At the hybrid DFT (HSE06) level, Lu2MnIr4As3 (space group P-4m2) (on the lattice of La2MnIr4As3) shows a net magnetic moment μ of 0.40 μ_B/atom. According to DFT (r2SCAN), orthorhombic MnBr₂Cl (space group No. 40) has a net magnetic moment μ of 1.00 μ_B/atom. According to DFT-LDA, IrCo2NiGa4 (space group R-3m) has a net magnetic moment μ of 0.15 μ_B/atom. At the DFT (r2SCAN) level, tetragonal CoCr₈ (space group No. 139) shows a net magnetic moment μ of 0.36 μ_B/atom. At the DFT (r2SCAN) level, tetragonal UNCl (space group No. 129) (uniaxial strain ∥ [001]: +2%) shows a net magnetic moment μ of 0.67 μ_B/atom. According to MS0, Ti2Ir2Co2ZnAl (space group P-4m2) has a net magnetic moment μ of 0.13 μ_B/atom. At the DFT (PBEsol) level, monoclinic MoTiY₂CSi₂ (space group No. 8) (Cm ordered phase, 33% dissimilar pairs) shows a net magnetic moment μ of 0.09 μ_B/atom. According to hybrid DFT (HSE06), monoclinic MnNaKCl₆ (space group No. 5) (parallel spin alignment) has a net magnetic moment μ of 0.33 μ_B/atom. According to PBE0-1/3, murdochite-type MnMg₆O₈ (uniaxial strain ∥ [001]: -1%) has a net magnetic moment μ of 0.20 μ_B/atom. According to vdW-DF-cx, cubic Fe₅Ti (space group No. 216) (remark: doubtful) has a net magnetic moment μ of 1.74 μ_B/atom. According to DFT (r2SCAN), tetragonal MoZnF₆ (space group No. 139) has a net magnetic moment μ of 0.25 μ_B/atom. According to DFT (r2SCAN), full-Heusler Ru₂MnSb has a net magnetic moment μ of 1.02 μ_B/atom. At the BEEF-vdW level, tetragonal V₂Sr₃Se₇ (space group No. 139) (P = 3 GPa) shows a net magnetic moment μ of 0.18 μ_B/atom. According to DFT-LDA, orthorhombic CoFeSi (space group No. 62) has a net magnetic moment μ of 0.23 μ_B/atom. At the rVV10 level, cubic USb (space group No. 221) shows a net magnetic moment μ of 1.46 μ_B/atom. At the hybrid DFT (HSE06) level, monoclinic Ni₃Co₃Fe (space group No. 8) shows a net magnetic moment μ of 1.61 μ_B/atom. According to DFT (PBEsol), hexagonal AlCr₂TiC₂ (space group No. 194) has a net magnetic moment μ of 0.21 μ_B/atom. At the r²SCAN-L level, orthorhombic Ni₃Au₃Co (space group No. 44) shows a net magnetic moment μ of 0.45 μ_B/atom. According to DFT (PBEsol), tetragonal FeMoSrP₂ (space group No. 119) has a net magnetic moment μ of 0.39 μ_B/atom. At the DFT (r2SCAN) level, Ba2UCuO6 (space group I4/m) shows a net magnetic moment μ of 0.10 μ_B/atom. According to LDA (VWN), Fe4Pd3Ni (space group I4/mmm) (+1.6% biaxial strain in the (001) plane) has a net magnetic moment μ of 1.62 μ_B/atom. According to DFT (r2SCAN), PbCuTiH6 (space group F-43m) has a net magnetic moment μ of 0.09 μ_B/atom. According to hybrid DFT (HSE06), half-Heusler PbAuDy has a net magnetic moment μ of 1.65 μ_B/atom. According to DFT (PBEsol), Mn3CoFe6Ni6 (space group I4mm) (+3% uniaxial strain along [001]) has a net magnetic moment μ of 1.69 μ_B/atom.